Relaxed structures from a DFT study of Sn at the coincidence interface of Mo(110) with Ta-terminated WC-type TaN(0001)

They can include metastable forms and reference structures, such as a clean host or a free molecule. Learned potentials proposed many of the starting structures, and made any amorphous part.

A slab (Mo89N42SnTa56), relaxed in r2SCAN with the first 43 atoms held:
188
Lattice="0 7.7175 0 -13.6428 0 0 0 0 35.09" pbc="T T F"
N -2.921 0.584 13.675
N -5.828 1.098 13.682
N -8.746 1.564 13.696
N -11.68 2.104 13.707
N -0.978 2.755 13.675
N -3.889 3.339 13.678
N -6.8 3.826 13.684
N -9.723 4.302 13.704
N -12.662 4.89 13.697
N -1.952 5.534 13.675
N -4.857 6.083 13.681
N -7.773 6.551 13.688
N -10.701 7.053 13.709
N 0 7.683 13.682
Ta -1.297 1.133 15.141
Ta -12.984 3.204 15.148
Ta -2.275 3.939 15.149
Ta -0.32 6.031 15.143
Ta -11.999 0.39 15.154
Ta -4.219 1.757 15.163
Ta -7.124 2.152 15.162
Ta -10.029 2.562 15.171
Ta -5.192 4.478 15.163
Ta -8.088 4.849 15.164
Ta -11.01 5.319 15.166
Ta -3.247 6.723 15.158
Ta -6.16 7.177 15.162
Ta -9.056 7.554 15.168
Mo -5.319 0.777 17.499
Mo -13.533 0.854 17.535
Mo -8.064 0.914 17.482
Mo -10.793 0.975 17.549
Mo -6.231 3.389 17.485
Mo -0.805 3.413 17.541
Mo -8.98 3.528 17.492
Mo -4.416 5.9 17.528
Mo -7.147 6.01 17.481
Mo -9.89 6.125 17.516
Mo -2.626 0.784 17.587
Mo -3.522 3.332 17.566
Mo -11.696 3.512 17.573
Mo -12.614 6.034 17.56
Mo -1.721 5.962 17.573
Ta -12.003 0.514 6.506
Ta -1.284 1.071 6.501
Ta -4.21 1.624 6.5
Ta -7.134 2.17 6.505
Ta -10.056 2.718 6.508
Ta -12.978 3.272 6.505
Ta -2.26 3.829 6.5
Ta -5.185 4.379 6.502
Ta -8.108 4.925 6.506
Ta -11.029 5.474 6.507
Ta -0.309 6.03 6.503
Ta -3.235 6.586 6.5
Ta -6.16 7.134 6.503
Ta -9.082 7.68 6.507
N -2.911 0.523 7.968
N -5.835 1.071 7.971
N -8.758 1.614 7.976
N -11.68 2.165 7.975
N -0.961 2.725 7.97
N -3.886 3.28 7.968
N -6.809 3.824 7.972
N -9.732 4.368 7.977
N -12.655 4.924 7.974
N -1.936 5.484 7.968
N -4.86 6.035 7.969
N -7.784 6.577 7.974
N -10.706 7.125 7.976
N -13.629 7.683 7.971
Ta -12.007 0.506 9.383
Ta -1.288 1.07 9.376
Ta -4.213 1.625 9.376
Ta -7.136 2.166 9.381
Ta -10.059 2.708 9.386
Ta -12.982 3.266 9.381
Ta -2.263 3.829 9.376
Ta -5.187 4.379 9.378
Ta -8.111 4.918 9.383
Ta -11.033 5.465 9.385
Ta -0.314 6.027 9.379
Ta -3.238 6.587 9.376
Ta -6.162 7.132 9.379
Ta -9.085 7.671 9.385
N -2.913 0.534 10.819
N -5.835 1.074 10.823
N -8.758 1.602 10.832
N -11.682 2.153 10.831
N -0.964 2.729 10.821
N -3.887 3.29 10.819
N -6.809 3.822 10.826
N -9.733 4.354 10.833
N -12.657 4.916 10.827
N -1.939 5.491 10.819
N -4.861 6.042 10.821
N -7.783 6.57 10.829
N -10.707 7.11 10.833
N -13.632 7.681 10.823
Ta -12.009 0.488 12.272
Ta -1.292 1.083 12.262
Ta -4.215 1.648 12.265
Ta -7.134 2.166 12.27
Ta -10.059 2.683 12.277
Ta -12.984 3.258 12.269
Ta -2.267 3.85 12.262
Ta -5.188 4.397 12.267
Ta -8.109 4.907 12.272
Ta -11.034 5.44 12.276
Ta -0.317 6.03 12.265
Ta -3.241 6.611 12.264
Ta -6.161 7.142 12.268
Ta -9.084 7.651 12.275
Mo -4.436 2.129 19.743
Mo -9.881 2.173 19.736
Mo -7.157 2.155 19.708
Mo -10.793 4.749 19.747
Mo -8.066 4.738 19.713
Mo -5.341 4.707 19.732
Mo -8.97 7.316 19.717
Mo -6.25 7.288 19.714
Mo -1.693 2.131 19.787
Mo -12.623 2.168 19.78
Mo -13.528 4.728 19.8
Mo -2.607 4.697 19.77
Mo -11.709 7.32 19.764
Mo -3.52 7.271 19.762
Mo -0.786 7.286 19.797
Mo -13.522 0.865 22
Mo -10.788 0.876 21.97
Mo -8.07 0.87 21.953
Mo -5.346 0.858 21.96
Mo -2.622 0.857 21.984
Mo -11.699 3.442 21.986
Mo -8.976 3.447 21.958
Mo -6.255 3.433 21.953
Mo -3.524 3.427 21.983
Mo -0.793 3.438 21.999
Mo -12.61 6.01 21.995
Mo -9.888 6.021 21.969
Mo -7.163 6.012 21.951
Mo -4.438 5.998 21.97
Mo -1.708 6.009 21.996
Mo -12.611 2.147 24.217
Mo -9.894 2.146 24.207
Mo -7.158 2.152 24.189
Mo -4.434 2.16 24.201
Mo -1.698 2.161 24.224
Mo -13.524 4.724 24.212
Mo -10.795 4.719 24.209
Mo -8.068 4.723 24.192
Mo -5.343 4.729 24.195
Mo -2.613 4.73 24.214
Mo -11.708 7.287 24.221
Mo -8.977 7.292 24.196
Mo -6.254 7.3 24.191
Mo -3.516 7.304 24.213
Mo -0.795 7.302 24.218
Mo -10.792 0.843 26.442
Mo -8.07 0.863 26.428
Mo -5.344 0.868 26.43
Mo -2.618 0.887 26.444
Mo -8.971 3.421 26.423
Mo -6.255 3.442 26.434
Mo -3.532 3.45 26.446
Mo -0.799 3.433 26.445
Mo -12.609 6.015 26.444
Mo -9.879 5.999 26.443
Mo -7.159 6.005 26.433
Mo -4.442 6.027 26.426
Mo -13.525 0.865 26.456
Mo -11.719 3.44 26.464
Mo -1.69 6.008 26.466
Mo -12.543 2.075 28.562
Mo -9.876 2.095 28.577
Mo -7.166 2.165 28.558
Mo -4.43 2.164 28.566
Mo -1.671 2.204 28.598
Mo -10.697 4.663 28.557
Mo -8.064 4.717 28.579
Mo -5.346 4.734 28.58
Mo -2.713 4.787 28.558
Mo -11.736 7.245 28.596
Mo -8.98 7.286 28.565
Mo -6.246 7.286 28.558
Mo -3.532 7.355 28.578
Mo -0.868 7.374 28.564
Sn -13.526 4.725 29.095

A slab (Mo89N42SnTa56), relaxed in r2SCAN with the first 43 atoms held:
188
Lattice="0 7.7175 0 -13.6428 0 0 0 0 35.09" pbc="T T F"
N -2.921 0.584 13.675
N -5.828 1.098 13.682
N -8.746 1.564 13.696
N -11.68 2.104 13.707
N -0.978 2.755 13.675
N -3.889 3.339 13.678
N -6.8 3.826 13.684
N -9.723 4.302 13.704
N -12.662 4.89 13.697
N -1.952 5.534 13.675
N -4.857 6.083 13.681
N -7.773 6.551 13.688
N -10.701 7.053 13.709
N 0 7.683 13.682
Ta -1.297 1.133 15.141
Ta -12.984 3.204 15.148
Ta -2.275 3.939 15.149
Ta -0.32 6.031 15.143
Ta -11.999 0.39 15.154
Ta -4.219 1.757 15.163
Ta -7.124 2.152 15.162
Ta -10.029 2.562 15.171
Ta -5.192 4.478 15.163
Ta -8.088 4.849 15.164
Ta -11.01 5.319 15.166
Ta -3.247 6.723 15.158
Ta -6.16 7.177 15.162
Ta -9.056 7.554 15.168
Mo -5.319 0.777 17.499
Mo -13.533 0.854 17.535
Mo -8.064 0.914 17.482
Mo -10.793 0.975 17.549
Mo -6.231 3.389 17.485
Mo -0.805 3.413 17.541
Mo -8.98 3.528 17.492
Mo -4.416 5.9 17.528
Mo -7.147 6.01 17.481
Mo -9.89 6.125 17.516
Mo -2.626 0.784 17.587
Mo -3.522 3.332 17.566
Mo -11.696 3.512 17.573
Mo -12.614 6.034 17.56
Mo -1.721 5.962 17.573
Sn -12.338 6.532 4.144
Ta -12.007 0.529 6.504
Ta -1.29 1.074 6.504
Ta -4.208 1.626 6.498
Ta -7.129 2.169 6.503
Ta -10.051 2.724 6.507
Ta -12.971 3.274 6.505
Ta -2.273 3.828 6.5
Ta -5.185 4.38 6.5
Ta -8.1 4.913 6.504
Ta -11.014 5.457 6.509
Ta -0.339 6.021 6.505
Ta -3.245 6.58 6.5
Ta -6.161 7.138 6.5
Ta -9.072 7.679 6.507
N -2.913 0.526 7.965
N -5.836 1.071 7.97
N -8.756 1.611 7.972
N -11.68 2.176 7.97
N -0.963 2.722 7.964
N -3.887 3.279 7.968
N -6.808 3.825 7.972
N -9.719 4.359 7.976
N -12.657 4.919 7.965
N -1.951 5.48 7.968
N -4.861 6.034 7.968
N -7.781 6.579 7.971
N -10.7 7.126 7.967
N -13.634 7.686 7.965
Ta -12.006 0.507 9.382
Ta -1.289 1.07 9.378
Ta -4.214 1.625 9.378
Ta -7.135 2.165 9.382
Ta -10.057 2.707 9.387
Ta -12.982 3.266 9.382
Ta -2.265 3.828 9.378
Ta -5.188 4.379 9.379
Ta -8.108 4.918 9.384
Ta -11.031 5.465 9.384
Ta -0.315 6.027 9.378
Ta -3.24 6.588 9.377
Ta -6.162 7.132 9.38
Ta -9.083 7.67 9.385
N -2.914 0.534 10.819
N -5.835 1.074 10.823
N -8.757 1.602 10.831
N -11.682 2.153 10.829
N -0.964 2.728 10.82
N -3.888 3.289 10.819
N -6.808 3.822 10.825
N -9.732 4.354 10.832
N -12.657 4.917 10.825
N -1.939 5.492 10.819
N -4.861 6.042 10.821
N -7.783 6.57 10.828
N -10.708 7.11 10.831
N -13.632 7.681 10.822
Ta -12.009 0.488 12.272
Ta -1.292 1.083 12.262
Ta -4.215 1.648 12.266
Ta -7.134 2.166 12.271
Ta -10.059 2.683 12.278
Ta -12.984 3.258 12.269
Ta -2.267 3.85 12.263
Ta -5.187 4.398 12.267
Ta -8.108 4.907 12.273
Ta -11.034 5.44 12.276
Ta -0.317 6.03 12.265
Ta -3.241 6.611 12.264
Ta -6.16 7.142 12.268
Ta -9.083 7.651 12.275
Mo -4.436 2.129 19.744
Mo -9.881 2.174 19.737
Mo -7.158 2.155 19.707
Mo -10.792 4.749 19.748
Mo -8.066 4.738 19.712
Mo -5.342 4.708 19.73
Mo -8.971 7.317 19.719
Mo -6.249 7.288 19.713
Mo -1.694 2.131 19.786
Mo -12.623 2.168 19.78
Mo -13.528 4.729 19.798
Mo -2.607 4.699 19.77
Mo -11.709 7.32 19.763
Mo -3.521 7.271 19.761
Mo -0.786 7.288 19.797
Mo -13.522 0.866 21.998
Mo -10.79 0.877 21.969
Mo -8.068 0.871 21.95
Mo -5.348 0.859 21.957
Mo -2.621 0.859 21.983
Mo -11.701 3.446 21.981
Mo -8.976 3.448 21.959
Mo -6.254 3.435 21.953
Mo -3.524 3.425 21.982
Mo -0.793 3.44 21.997
Mo -12.61 6.012 21.993
Mo -9.888 6.025 21.968
Mo -7.164 6.013 21.951
Mo -4.437 6 21.97
Mo -1.705 6.008 21.991
Mo -12.61 2.153 24.213
Mo -9.889 2.152 24.194
Mo -7.158 2.157 24.189
Mo -4.434 2.156 24.202
Mo -1.695 2.165 24.225
Mo -13.524 4.727 24.223
Mo -10.791 4.726 24.208
Mo -8.066 4.728 24.19
Mo -5.344 4.729 24.193
Mo -2.616 4.728 24.212
Mo -11.71 7.288 24.222
Mo -8.975 7.301 24.197
Mo -6.253 7.301 24.19
Mo -3.52 7.303 24.201
Mo -0.795 7.301 24.215
Mo -13.525 0.868 26.449
Mo -10.795 0.863 26.439
Mo -8.066 0.872 26.43
Mo -5.346 0.865 26.432
Mo -2.613 0.874 26.441
Mo -8.975 3.433 26.42
Mo -6.253 3.446 26.439
Mo -3.525 3.443 26.448
Mo -9.884 6.011 26.446
Mo -7.158 6.008 26.438
Mo -4.436 6.021 26.423
Mo -0.789 3.442 26.458
Mo -11.722 3.458 26.45
Mo -12.618 6.013 26.457
Mo -1.685 5.997 26.452
Mo -12.591 2.123 28.534
Mo -1.701 2.097 28.533
Mo -10.716 4.719 28.542
Mo -2.691 4.739 28.544
Mo -0.818 7.332 28.537
Mo -11.705 7.358 28.532
Mo -4.447 2.126 28.556
Mo -9.886 2.164 28.56
Mo -7.167 2.188 28.559
Mo -8.103 4.734 28.569
Mo -5.306 4.723 28.568
Mo -8.961 7.33 28.555
Mo -6.243 7.269 28.559
Mo -3.52 7.291 28.561
